[rev-vdW-DF2] SiF₂ adsorbed on tetragonal MoSi₂(110) with mixed Mo/Si termination: shortest interfacial Si–Mo bond, adsorbate Si to surface Mo = 2.37 Å, F–Si bond distance in the adsorbate = 1.61 Å